First-principles data

- conversion of surface-bound MoF6 and BH2 into surface-bound MoF5 and BH2F on Mo(110): r2SCAN+rVV10//rev-vdW-DF2 (remark: this method puts whole depositions too far uphill; an adsorbed state has a lower form, perhaps behind a barrier) reaction energy (each species adsorbed separately) -1.52 eV
- the reaction Ir(Cp)* → Ir* + (Cp)* on Ir(111) precovered with 5.8 O per nm², 1.03 nm² cell: optB88-vdW//rev-vdW-DF2 (remark: this method puts whole depositions too far uphill) reaction energy (each species adsorbed separately) 0.37 eV
- Al–CH3CH(CH2)CH3 bond cleavage in Al(CH3CH(CH2)CH3)(Cp)* to give Al(Cp)* and CH3CH(CH2)CH3* on the Al/Sc-terminated (111) surface of Al3Sc: rev-vdW-DF2 (remark: this method puts whole depositions too far uphill) reaction energy (each species adsorbed separately) -0.05 eV
- W(110) (clean surface), reaction C6H6N* + NH3 → aniline + NH2* at a full inhibitor layer of aniline (bound by aniline → C6H6N* + ½ H2; 2.0 per nm²), 1.48 nm² cell: optB88-vdW//r2SCAN+rVV10 (remark: r2SCAN+rVV10 missed its lab check on layers' densities and losses; the reference surface relaxed to a lower form) reaction energy (from the separated reactants to the adsorbed products) -0.17 eV, reaction energy (from the separated reactants to the separated products) 1.24 eV, desorption energy of the gaseous product 1.41 eV
- a-SiO2 with a surface Si-CH3 concentration of 4.1 × 10¹⁴ cm⁻², etch step (*O)3Si(CH3) + HF(g) + H2O(g) → (*O)3SiF + CH4(g) + H2O(g) (HF replacing CH3, with H2O as the proton's relay), at the Si that starts bonded to O at 1.61, O at 1.64, O at 1.66 and C at 1.84 Å, whose 1.84 Å bond breaks, 1.45 nm² cell: HSE06-D3(BJ)//r2SCAN+rVV10 with a CCSD(T) cluster correction (remark: not checked against measurements; may include the release of crowding strain; one patch of a glass that a learned potential made; one site of one small amorphous model) reaction energy (from the separated reactants to the separated products) -1.67 eV, reaction energy (from the separated reactants to the adsorbed products, before desorption) -2.16 eV, desorption energy of both gaseous products 0.49 eV
- reaction Ir(CH2CCH2)(CO)3* → Ir(CO)3* + CH2CCH2* on Si-terminated IrSi(011) (axes b < a < c): RPBE//rev-vdW-DF2 (remark: this method puts whole depositions too far uphill) reaction energy (each species adsorbed separately) -0.25 eV
- Langmuir–Hinshelwood step Al(N(CH3)2)* + H* → Al* + HN(CH3)2* on IrAl(110) (Al/Ir termination): optB88-vdW//rev-vdW-DF2 (remark: this method puts whole depositions too far uphill) reaction energy (each species adsorbed separately) 0.78 eV
- Ru(0001) (clean surface), reaction benzaldehyde → C7H5O* + H* (by C-H scission), 1.01 nm² cell: optB88-vdW//r2SCAN+rVV10 (remark: not checked against measurements) reaction energy (from the separated reactants to the adsorbed products) -3.03 eV